Simulation summary

Within PBE, the As_S defect (next to 3 Cr) in WCrS2Se2 (P3m1) (-2% biaxial strain in the (0001) plane, 1/8 doping) (remark: doubtful) is found to have a total magnetic moment per cell of 0.111 Bohr magnetons and a highest spin magnetic moment among all atomic sites of 0.095 Bohr magnetons.
The (010) surface of NbMo5 (Cmmm) (20.0 Å thin film) was studied in PBEsol, where its work function Φ equals 4.64 eV.
The Cd_Zn defect in cubic perovskite potassium zinc trifluoride (site fraction 1/8) was studied in r2SCAN, where its ΔE_sub equals 0.92 eV.
Within PBE, Al3SbP2 (Cc) is found to have a volume per atom of 23.6 Å^3/atom.
hcp Ir (P63/mmc) was studied in vdW-DF-C09, where its density of states N(E) averaged over approximately EF ± 0.2 eV equals 1.167 states/eV per atom.
The (11-20) surface of MgBeO2 (P3m1) (4.5 Å film) was studied in HSE06@PBE, where its IP equals 6.80 eV.
Within MACE-MPA-0 (machine-learned potential), Mg substituting for Na in ilmenite NaBiO3 (R-3) (1 in 6) is found to have a ΔE_sub of -2.46 eV.
The W_Hf defect in HfMoN2 (P3m1) (site fraction 1/9) was studied in r2SCAN, where its density of states N(E) averaged over approximately EF ± 0.4 eV equals 0.482 states/eV per atom.
Within PBEsol, Ta2NbN3 (Amm2) is found to have a lattice parameter a of 2.868 Å, a cell length b of 2.929 Å, a c-axis lattice parameter of 15.22 Å, a crystal density of 12.91 g/cm3, an average nearest-neighbor distance ⟨dNN⟩ of 2.211 Å and a shortest interatomic distance d_min of 2.201 Å.
The (100) surface of ordered InP0.2As0.8 (I-4) (19.1 Å thin film) was studied in rev-vdW-DF2 (remark: doubtful: it includes the strain energy of another functional's geometry), where its surface energy γ equals 0.79 J/m².
Within PET-OMAD-S (machine-learned potential), the (10-10) surface of WN (P63mc) (10.0 Å film) is found to have a surface energy γ of 1.26 J/m².
Within PBE+D3(BJ), a sheet of 2H-CdI2 (P-3m1) (3 layers) is found to have an average nearest-neighbor distance ⟨dNN⟩ of 3.001 Å, a thickness excluding van der Waals radii of 17.18 Å and an average spacing between neighboring layers of 6.853 Å.